Calculations on Zr2Rh3Al9 [C2/c] with DFT-r2SCAN yield a Rh–Al nearest-neighbor distance of 2.47 Å and a Zr–Al nearest-neighbor distance of 2.93 Å. With r2SCAN+rVV10, we obtain for monoclinic AcLaS4 [No. 8] an effective electron mass m*_e (∥ [10−1]) of 0.25 m_e, a m_e* at 4° from [101] of 2.8 m_e and an electron effective mass along b of 3.4 m_e.